DFT results

r2SCAN+rVV10 gives polar orthorhombic (Pca21) HfO2 with W on 6.25% of the cation sites and compensating vacancies on 3.12% of the cation sites (stress-free, one quasi-random Hf29W2O64 cell, lowest unconstrained path found for polarization reversal in 32 formula units) a volume per cation site (at the transition state) of 32.95 Å³ and a theoretical band gap (at the transition state) of 2.98 eV.

r2SCAN+rVV10 gives Pt3 supported on H-capped Si(111), with a single H atom per top-layer Si atom (energetically lowest form found, including reactive binding to the surface) (remark: it reacts with the surface, and a lower structure may well be missing) a shortest Pt-Pt distance within the cluster of 2.63 Å, a shortest distance to a surface H atom of 1.56 Å, a net Bader charge on the cluster of -1.81 e, a net Hirshfeld spin moment on the cluster of 0.0 μB and an adhesion energy against the free cluster frozen in this shape (positive if bound) of 8.57 eV.

r2SCAN+rVV10 gives a free-standing (100) slab of tetragonal (P42/nmc) HfO2 with 8 cation layers (indexing cell: 3.6 × 3.6 × 5.2 Å, supercell: 1×2, surfaces: bare) (remark: not checked against measurements; it may have no barrier to the lower form; only metastable) a mean cation Bader charge in cation layer 1 (counted from the face with the higher vacuum level) of 2.61 e, a mean cation Bader charge in cation layer 2 (counted from the face with the higher vacuum level) of 2.64 e, a mean cation Bader charge in cation layer 3 (counted from the face with the higher vacuum level) of 2.68 e, a mean cation Bader charge in cation layer 4 (counted from the face with the higher vacuum level) of 2.67 e, a mean cation Bader charge in cation layer 5 (counted from the face with the higher vacuum level) of 2.68 e and a mean cation Bader charge in cation layer 6 (counted from the face with the higher vacuum level) of 2.66 e.

r2SCAN ΔSCF on r2SCAN+rVV10 geometries gives a C atom (in C6H15NSi; bonded to 2 H and C, and to 2 W of the surface) of reacted SiH3(NiPr2) (split into C6H16NSi (on W) and H (on W)) on adsorbate-free W(110) (areal coverage of 0.88 per square nanometer) (remark: its lab check passed, but had no case like this; other products may be lower) a core-level C 1s binding energy (from the Fermi level, calibrated to one measured line) of 283.92 eV.

PBEsol predicts that wurtzite AlN with Zn on 16.7% of the cation sites and Ge on 16.7% of the cation sites (stress-free, one quasi-random Al32Zn8Ge8N48 cell, single domain) (remark: not checked against measurements) has a piezoelectric constant e33 of 1.16 C/m², a piezoelectric constant e31 of -0.54 C/m², a piezoelectric constant e15 of -0.34 C/m² and a piezoelectric constant e31,f of a clamped film of -0.87 C/m².

harmonic transition-state theory on r2SCAN+rVV10//rev-vdW-DF2 predicts that Mo(NH2)(CO)3* → Mo(NH)(CO)3* + H* on the Mo/N-terminated β-Mo2N(001) surface (remark: the same calculation in rev-vdW-DF2 missed its lab check on barriers) has a log10 of the forward rate constant in s⁻¹ (200 °C) of 2.6, a log10 of the forward rate constant in s⁻¹ (300 °C) of 4.5, a log10 of the forward rate constant in s⁻¹ (400 °C) of 5.8 and a log10 of the backward rate constant in s⁻¹ (300 °C, per site at unit coverages) of 1.8.

r2SCAN predicts that a Ga atom (bonded to 4 O; 3.33 Å from the defect) at an O vacancy holding one H (charge -1; as H on metal; the missing O was bonded to 1 Ga and 2 Zn; nearest metals Ga at 1.6 Å, Zn at 2.4 Å, Zn at 2.8 Å, Zn at 3.3 Å and Ga at 3.3 Å) in InGaZnO4 (amorphous, low density, 5.53 g/cm³) (remark: not checked against measurements; a learned potential made the glass; metals trap two of the electrons, and in HSE06 such forms are almost never as stable as charge +1; without the cell's charged background, about 0.2 eV higher per unit of positive charge; with the core hole its sign may differ) has an initial-state Ga 1s binding-energy shift (relative to its element's mean in the defect-free film) of 0.01 eV and an initial-state Ga 1s binding-energy shift (relative to the same atom without the defect) of -0.08 eV.

r2SCAN-D4/SMD//B3LYP-D4 predicts that the aqueous cleavage of the Si-O bond of Si(OCH3)2(CH2OC(O)(CH2CH2CH3))-OCH3 by OH⁻ (explicit solvation by 3 further H2O, 1 mol dm⁻³ etchant, by an associative mechanism) (remark: this method missed its lab check) has a Gibbs energy of the reactant complex relative to the separated reactants (25 °C) of 30.2 kJ/mol, a Gibbs energy of the first transition state relative to the separated reactants (Si-O forms and H transfer, 25 °C) of 56.4 kJ/mol, a Gibbs energy of the intermediate relative to the separated reactants (adduct, 25 °C) of 7.8 kJ/mol, a Gibbs energy of the second transition state relative to the separated reactants (Si-O breaks and H transfer, 25 °C) of 26.6 kJ/mol and a Gibbs energy of the product complex relative to the separated reactants (25 °C) of -22.7 kJ/mol.

ωB97M(2)//PBE0-D3(BJ) gives the gas-phase reaction MnEt(CO)5 → MnEt(CO)4 + CO (remark: this method missed its lab check) a bond dissociation enthalpy at 298 K of 93.6 kJ/mol.

scalar-relativistic PBE0 predicts that the Ni + Pb system (two neutral atoms in free space) (lowest electronic state obtained, classical binary collision, repulsive part of the potential only, energy in the centre-of-mass frame) (remark: not checked against measurements) has a momentum-transfer cross section (at 100 eV) of 4.69 Å², a momentum-transfer cross section (at 300 eV) of 3.03 Å², a momentum-transfer cross section (at 1000 eV) of 1.70 Å² and a momentum-transfer cross section (at 3000 eV) of 0.943 Å².

r2SCAN+rVV10 predicts that H2O adsorbed on GaN(10-10), with one F on each top Ga and one H on each top N (coverage 1.01 per nm², intact) has a net Bader charge on the adsorbate of 0.03 e and a vacuum level shift on adsorption of -0.64 eV.

RPBE//rev-vdW-DF2 predicts that the elementary step Al(CH3O)(CH3)* + * → Al(CH3O)* + CH3* on Al-terminated Al3Ta(110) has an activation barrier from the adsorbed reactant of 1.13 eV.

ωB97X-D3(BJ) gives gaseous CuCl(NCMe)⁻ (doublet, anion of: (acetonitrile)chlorocopper) a Cu-Cl distance of 2.141 Å, a Cu-N distance of 1.840 Å and a Cl-Cu-N angle of 178 degrees.

r2SCAN predicts that a Zn atom (with a share of the trapped electrons; neighbours O at 1.95 and 2.11 Å; H at 2.01 Å; nearest metal Ga at 2.39 Å; 1.44 Å from the defect) at an O vacancy holding one H (charge -1; as H on metal; the missing O was bonded to 1 Ga and 3 Zn; nearest metals Zn at 1.4 Å, Zn at 1.9 Å, Zn at 2.0 Å, Ga at 2.3 Å and Zn at 3.3 Å) in amorphous Ga-Zn mixed oxide with a molar Ga-to-Zn ratio of 1:5 (remark: such values missed their lab check; a learned potential made the glass; it may ionize in a larger cell; metals trap two of the electrons, and in HSE06 such forms are almost never as stable as charge +1) has a quadrupole coupling C_Q of ⁶⁷Zn of -37.5 MHz and a field-gradient asymmetry η of 0.27.

HSE06 + Boltzmann transport with a constant mean free path gives cubic BiPdSe in P213 (after r2SCAN structural relaxation) (remark: the same calculation in r2SCAN missed its lab check; the mean Hall coefficient's sign depends on the scattering that is assumed) an ordinary weak-field Hall coefficient at 295 K (negative if electron-like) of 10.0 ×10⁻¹⁰ m³/C.

r2SCAN ΔSCF on r2SCAN+rVV10 geometries gives a Ge atom (in GeH; bonded to H, and to 3 Ru of the surface) of reacted GeH4 (split into GeH (on Ru) and 3 × H (on Ru)) on adsorbate-free Ru(0001) (areal coverage of 0.99 per square nanometer) (remark: its lab check passed, but had no case like this; a 3p hole stands in for the 3d one; other products may be lower) a core-level Ge 3d5/2 binding energy (from the Fermi level, calibrated to one measured line) of 28.63 eV.

LAK ΔSCF on r2SCAN geometries gives a random atom in In-Ga-Zn oxide (amorphous, 3:1:1 metal atomic ratio) (no defects) (remark: not checked against measurements; a learned potential made the glass) a core-level Ga 2p binding-energy shift (relative to its element's mean in the defect-free film, mean over 8 sites) of -0.01 eV, a core-level Ga 2p binding-energy shift (relative to its element's mean in the defect-free film, lowest of 8 sites) of -0.26 eV, a core-level Ga 2p binding-energy shift (relative to its element's mean in the defect-free film, highest of 8 sites) of 0.53 eV, a scatter (1σ) of the core-level Ga 2p binding-energy shift (over 8 sites) of 0.26 eV, a core-level Ga 2p binding-energy shift (relative to its element's mean in the defect-free film, mean over the 4 sites where it's bonded to 4 O) of 0.03 eV and a core-level Ga 2p binding-energy shift (relative to its element's mean in the defect-free film, mean over the 4 sites where it's bonded to 5 O) of -0.06 eV.

r2SCAN+rVV10 gives a surface Al atom (bonded to 6 Ni and 4 Al, and to Cl of the adsorbate; level with the adsorbate-free surface's top heavy atom) beside reacted SiMeCl3 (split into CH3Cl2Si (on Ni) and Cl (on Al and Ni)) on pristine NiAl (110) facet (areal coverage of 1.08 per square nanometer) (remark: other products may be lower) a shortest bond length Al-Ni of 2.43 Å, a longest bond length Al-Ni of 2.60 Å, a shortest bond length Al-Al of 2.82 Å, a longest bond length Al-Al of 2.96 Å and a bond length Al-Cl (to the adsorbate) of 2.32 Å.

optB88-vdW//rev-vdW-DF2 gives the reaction CHNH* → CH* + NH* on Cu(111) (remark: not checked against measurements) a reaction energy (each species adsorbed separately) of 0.81 eV.

r2SCAN gives a Ga atom (bonded to 4 O; 3.36 Å from the defect) at an O vacancy holding two H (charge 0; as two H on metals; the missing O was bonded to 2 In, 1 Ga and 1 Zn; nearest metals In at 1.6 Å, Ga at 1.8 Å, Zn at 2.7 Å, In at 3.3 Å and Ga at 3.8 Å) in In-Ga-Zn oxide (amorphous, 1:3:2 metal atomic ratio) (remark: not checked against measurements; a learned potential made the glass; the structure isn't a minimum in HSE06; includes a lasting rearrangement of the glass; with the core hole its sign may differ) an initial-state Ga 1s binding-energy shift (relative to its element's mean in the defect-free film) of 0.19 eV and an initial-state Ga 1s binding-energy shift (relative to the same atom without the defect) of 0.27 eV.

HSE06 gives a N_{Si} center in beta-silicon nitride (spin-polarized, total moment 1 μB at charge state 0 and 0 μB at charge state -1, not the lowest-energy structure but a metastable one at charge state -1) (remark: such energies were too low in their lab check) a vertical emission energy if radiative (electron capture at charge 0) of 2.76 eV, a vertical photoionization energy (electron release from charge -1) of 4.15 eV, a vertical emission energy if radiative (hole capture at charge -1) of 1.62 eV and a vertical photoionization energy (hole release from charge 0) of 3.00 eV.

HSE06-D3(BJ)//r2SCAN+rVV10 gives the reaction O-Si(nPr)Cl2* + H → O-SiCl2* + C3H8 (ligand's removal by a hydrogen atom; following O-H* + Si(nPr)Cl3 → O-Si(nPr)Cl2* + HCl; the grafted Si is bonded to one O of the surface) on α-cristobalite SiO2(101) with 4.9 Q3 silanols (single Si-OH) per nm² (1.63 nm² supercell) (remark: not checked against measurements) an adsorption energy before reaction (negative if bound) of 0.01 eV, a reaction energy (from the separated reactants to the separated products) of -0.34 eV, a reaction energy (from the separated reactants to the adsorbed products, before desorption) of -0.61 eV and a desorption energy of the gaseous product of 0.27 eV.

harmonic transition-state theory on rev-vdW-DF2 gives the reaction between adsorbed cyclopentadienyl and an adsorbed oxygen atom on rhodium (211) giving cyclo[CCHCHCHCH] and OH (both adsorbed) (remark: this method missed its lab check on barriers) a log10 of the forward rate constant in s⁻¹ (200 °C, per site at unit coverages) of 1.2, a log10 of the forward rate constant in s⁻¹ (300 °C, per site at unit coverages) of 3.2, a log10 of the forward rate constant in s⁻¹ (400 °C, per site at unit coverages) of 4.7 and a log10 of the backward rate constant in s⁻¹ (300 °C, per site at unit coverages) of 2.6.

r2SCAN molecular dynamics predicts that one impact of a neutral 6.8 eV Xe atom on clean (111) surface of platinum (incidence angle 30° from the surface normal, impact parameters 0.92 and 1.86 Å to two top-layer Pt atoms, slab at 0 K) (remark: one trajectory, not a mean) has a kinetic energy of the atoms that stay (at the run's end, after 372 fs) of 2.21 eV, a gain in potential energy (at the run's end, after 372 fs) of 1.23 eV and an energy carried off by the damping that stands for the surrounding solid (at the run's end, after 372 fs) of 0.86 eV.